Zn4AuLa2Ge3 (P-4m2); r²SCAN; Zn 3d electron count per atom (filled states) 9.9; mean energy of the filled zinc 3d states measured from the Fermi level -7.89 eV; Ge 4s electron count per atom (filled states) 1.6; mean energy of the filled germanium 4s states measured from the Fermi level -9.04 eV; Ge 4p electron count per atom (filled states) 3.6; mean energy of the filled germanium 4p states measured from the Fermi level -3.19 eV